{"formula": "MgAg2GeS4", "sg": "P-42m", "xc": "PBEsol", "softest optical mode frequency at q = 0 (negative if unstable) [cm⁻¹]": 26.11, "isotropic average of the lattice thermal conductivity tensor at 300 K [W m-1 K-1]": 1.375, "lattice thermal conductivity perpendicular to the c axis at 300 K [W m-1 K-1]": 1.542, "average κL at 300 K (isotopically pure) [W m-1 K-1]": 1.383}
{"formula": "rutile RuO2", "xc": "HSE06", "softest optical mode frequency at q = 0 (negative if unstable) [cm⁻¹]": 205.1}
{"formula": "SrIrAs (strontium iridium arsenide)", "sg": "P63/mmc", "xc": "GAM", "softest optical mode frequency at q = 0 (negative if unstable) [cm⁻¹]": 43.40}
{"formula": "CaRuAs (calcium ruthenium arsenide)", "sg": "P-6m2", "xc": "PBEsol", "softest optical mode frequency at q = 0 (negative if unstable) [cm⁻¹]": 124.1}
{"formula": "LaRu2SiAs", "sg": "I4mm", "case": "-1% biaxial strain in the (001) plane", "xc": "PET-MAD-S 1.6 (machine-learned potential)", "softest optical mode frequency at q = 0 (negative if unstable) [cm⁻¹]": 97.24}
{"formula": "TiAgB", "sg": "Cmcm", "case": "+2.4% biaxial strain in the (100) plane, other dimensions held", "xc": "r²SCAN", "softest optical mode frequency at q = 0 (negative if unstable) [cm⁻¹]": 128.3}
{"formula": "LaMnPb", "sg": "P4/nmm", "xc": "PBEsol", "remark": "not the ground state", "softest optical mode frequency at q = 0 (negative if unstable) [cm⁻¹]": 32.03}
{"formula": "TiVC2 (titanium vanadium carbide)", "sg": "R-3m", "xc": "PBEsol", "softest optical mode frequency at q = 0 (negative if unstable) [cm⁻¹]": 236.6, "ρph(300 K) in the ab plane [uOhm cm]": 23.76, "phonon-limited electrical resistivity ρc at 300 K [uOhm cm]": 21.14, "electron-phonon coupling parameter": 0.490, "electronic mean free path ℓ at 300 K [nm]": 5.023}
{"formula": "Al5P2AsN2", "sg": "I-4m2", "case": "at 3 GPa", "xc": "PBEsol", "softest optical mode frequency at q = 0 (negative if unstable) [cm⁻¹]": 68.22, "mean high-frequency relative permittivity": 8.274, "isotropically averaged refractive index n(λ → ∞)": 2.877}
{"formula": "V3W5", "sg": "Im-3m", "xc": "PET-OMat-S (machine-learned potential)", "softest optical mode frequency at q = 0 (negative if unstable) [cm⁻¹]": 142.1}
{"formula": "PdInSn", "sg": "F-43m", "xc": "HSE06", "softest optical mode frequency at q = 0 (negative if unstable) [cm⁻¹]": 124.8}
{"formula": "Ga4BAs5", "sg": "I-4m2", "case": "+2% [100] uniaxial strain, lateral dimensions fixed", "xc": "PBEsol", "softest optical mode frequency at q = 0 (negative if unstable) [cm⁻¹]": 59.76}
{"formula": "Rh2PtGa intermetallic", "sg": "P4/mmm", "case": "using the Rh2PtSn cell parameters", "xc": "PET-OMat-S (machine-learned potential)", "softest optical mode frequency at q = 0 (negative if unstable) [cm⁻¹]": 73.24}
{"formula": "ordered Ba0.5Sr1.5Zn", "sg": "P4mm", "case": "ε_[001] = +1%, uniaxial", "xc": "SevenNet-0 (machine-learned potential)", "softest optical mode frequency at q = 0 (negative if unstable) [cm⁻¹]": 20.66}
{"formula": "Pt2Cu5Ni", "sg": "I4/mmm", "case": "+1% biaxial strain in the (100) plane", "xc": "PET-OMAD-S (machine-learned potential)", "softest optical mode frequency at q = 0 (negative if unstable) [cm⁻¹]": 59.08}
{"formula": "PbCl4 (lead chloride)", "sg": "I-42m", "case": "at 6 GPa", "xc": "sX-LDA", "softest optical mode frequency at q = 0 (negative if unstable) [cm⁻¹]": 65.96}
{"formula": "Ba2H3Br", "sg": "P-3m1", "xc": "PBEsol", "softest optical mode frequency at q = 0 (negative if unstable) [cm⁻¹]": 70.66, "mean high-frequency relative permittivity": 4.566, "isotropically averaged refractive index n(λ → ∞)": 2.137}
{"formula": "MoSi2-type Cr2Al", "case": "(110) plane strained biaxially by +1.6%", "xc": "r²SCAN", "softest optical mode frequency at q = 0 (negative if unstable) [cm⁻¹]": 216.2}
{"formula": "Sc2SiTe", "sg": "R-3m", "case": "+2% biaxial strain parallel to (10-10), zero out-of-plane strain", "xc": "HSE06", "softest optical mode frequency at q = 0 (negative if unstable) [cm⁻¹]": 114.0}
{"formula": "TiTeSe2S2", "sg": "P-1", "case": "(100) plane strained biaxially by +3.6%", "xc": "rVV10", "softest optical mode frequency at q = 0 (negative if unstable) [cm⁻¹]": -114.8}
{"formula": "Rb2TlInBr4", "sg": "P2/m", "case": "on the lattice of K2TlInBr4", "xc": "PBEsol", "softest optical mode frequency at q = 0 (negative if unstable) [cm⁻¹]": 14.08, "mean high-frequency relative permittivity": 3.833, "isotropically averaged refractive index n(λ → ∞)": 1.958}
{"formula": "Rh2O3(II)-type Ga2O3", "case": "(100) plane strained biaxially by +2%", "xc": "PBEsol", "softest optical mode frequency at q = 0 (negative if unstable) [cm⁻¹]": 126.5, "mean high-frequency relative permittivity": 4.782, "isotropically averaged refractive index n(λ → ∞)": 2.187, "observed": "unstrained Ga2O3 (C2/m): refractive index = 1.88 (single crystal, at 980 nm, higher of two values); unstrained Ga2O3 (β, C2/m): electronic permittivity = 3.57"}
{"formula": "chalcopyrite CuAlSe2", "sg": "I-42d", "case": "-1% biaxial strain in the (100) plane", "xc": "r²SCAN", "softest optical mode frequency at q = 0 (negative if unstable) [cm⁻¹]": 62.84, "mean high-frequency relative permittivity": 6.948, "isotropically averaged refractive index n(λ → ∞)": 2.636, "observed": "unstrained CuAlSe2 (I-42d): electronic permittivity = 6.3 (298 K, from refractive index squared); unstrained CuAlSe2 (chalcopyrite, I-42d): refractive index = 2.6"}
{"formula": "Na2PdS2 (sodium palladium sulfide)", "sg": "Cmc21", "xc": "PBEsol", "softest optical mode frequency at q = 0 (negative if unstable) [cm⁻¹]": 32.56, "mean high-frequency relative permittivity": 6.921, "isotropically averaged refractive index n(λ → ∞)": 2.631}